Compound, Case, Theory, Remark, Quadrupole coupling C_Q of ¹⁷O [MHz]
amorphous InGaZnO4 (cooled at 270 K/ps), "O atom (bonded to 2 Ga and 1 Zn; 3.45 Å from the defect) at an O vacancy holding one H (charge +1; as H on metal; the missing O was bonded to 2 In and 1 Zn; nearest metals Zn at 1.9 Å, In at 2.1 Å, In at 2.3 Å, Ga at 3.2 Å and Ga at 3.3 Å)", HSE06 on r2SCAN geometries, such values missed their lab check; a learned potential made the glass, 5.78